DFT results

We ran r²SCAN molecular dynamics on one impact of a neutral 25 eV O atom on bare monoclinic HfO2(-111) slab (θ = 0°, aim point 0.1 Å from the topmost Hf atom, impact parameters 1.69 Å to O at the top and 0.10 Å to Hf at 0.9 Å below the top, T = 0 K, at peak force on the projectile) (remark: one trajectory, not a mean) and found that its instantaneous force on the projectile is 98.0 eV/Å, its projectile–Hf nearest-neighbor distance is 1.22 Å, its vertical distance of the projectile below the host's top atom (negative above it) is -0.29 Å and its E_kin,proj is 0.64 eV.
We ran r²SCAN molecular dynamics on one impact of a neutral 25 eV Ar atom on (101) surface of α-cristobalite (SiO2) with 4.9 F nm⁻² (normal incidence at 0 K, aimed 0.1 Å off the highest Si, the path missing an F 1.3 Å above the top by 0.72 Å and an Si 0.1 Å below the top by 0.10 Å, when the force on the projectile is largest) (remark: one trajectory, not a mean) and found that its instantaneous force on the projectile is 25.8 eV/Å, its projectile–F nearest-neighbor distance is 1.62 Å, its vertical distance of the projectile below the host's top atom (negative above it) is -2.48 Å and its E_kin,proj is 13.16 eV.
We ran r²SCAN molecular dynamics on one impact of a neutral 50 eV Ar atom on silicon (111) terminated atop every surface silicon atom by hydrogen, with 7.8 hydrogen per nm² exchanged for chlorine (incident at 0° to the surface normal, trajectory 1.72 Å from Cl (height 2.1 Å above the top) and 1.72 Å from a top-level Si, 0 K slab, snapshot at peak projectile force) (remark: one trajectory, not a mean) and found that its instantaneous force on the projectile is 44.8 eV/Å, its projectile–Si nearest-neighbor distance is 1.49 Å and its E_kin,proj is 13.56 eV.
We ran r²SCAN molecular dynamics on one impact of a neutral 25 eV Ne atom on (2×1)-reconstructed Si0.5Ge0.5(100) surface with every dimer atom capped by a single Cl (vertical incidence, aimed 0.1 Å from the highest Si, line passing 0.64 Å from an Cl at z = +1.9 Å and 0.10 Å from an Si at z = 0 (z up from the top), slab 0 K, at the projectile's peak force) (remark: one trajectory, not a mean) and found that its instantaneous force on the projectile is 38.4 eV/Å, its projectile–Cl nearest-neighbor distance is 1.37 Å, its vertical distance of the projectile below the host's top atom (negative above it) is -2.90 Å and its E_kin,proj is 7.41 eV.
When one impact of a neutral 25 eV Xe atom on clean (111)-oriented copper surface (incident perpendicular to a 0 K slab, targeted 0.1 Å from the uppermost Cu atom, undeflected path passing 0.10 Å from a top Cu atom and 1.36 Å from one 2.1 Å below the top, at the instant of peak force on the projectile) is calculated with r²SCAN molecular dynamics (remark: one trajectory, not a mean), the instantaneous force on the projectile is 36.1 eV/Å, the projectile–Cu nearest-neighbor distance is 1.72 Å, the vertical distance of the projectile below the host's top atom (negative above it) is -1.56 Å and the E_kin,proj is 11.74 eV.
We ran r²SCAN molecular dynamics on one impact of a neutral 15 eV Ar atom on freestanding graphene (incident along the normal, aimed at a point 0.1 Å from the highest C atom, on a line that passes 0.10 Å from C at the top and 1.36 Å from C at the top, slab at 0 K, at the moment of the greatest force on the projectile) (remark: one trajectory, not a mean) and found that its instantaneous force on the projectile is 18.1 eV/Å, its projectile–C nearest-neighbor distance is 1.79 Å, its vertical distance of the projectile below the host's top atom (negative above it) is -1.40 Å and its E_kin,proj is 3.23 eV.
When one impact of a neutral 50 eV Ar atom on Si3N4 (amorphous, with F and NH, rearranged) (incident at 75° from the normal, on a line that passes 1.95 Å from F 0.4 Å below the top and 1.99 Å from H 0.7 Å above the top, slab at 0 K, at the moment of the greatest force on the projectile) is calculated with r²SCAN molecular dynamics (remark: one trajectory, not a mean; a learned potential made the glass), the instantaneous force on the projectile is 21.4 eV/Å, the projectile–F nearest-neighbor distance is 1.64 Å, the vertical distance of the projectile below the host's top atom (negative above it) is -0.79 Å and the E_kin,proj is 40.39 eV.
We ran r²SCAN molecular dynamics on one impact of a neutral 15 eV He atom on clean (100)-oriented tungsten surface (normal incidence, impact line 1.86 Å from one top W atom and 1.91 Å from another top W atom, slab at 0 K, at peak force on the projectile) (remark: one trajectory, not a mean) and found that its instantaneous force on the projectile is 40.7 eV/Å, its projectile–W nearest-neighbor distance is 1.17 Å, its vertical distance of the projectile below the host's top atom (negative above it) is 1.39 Å and its E_kin,proj is 0.89 eV.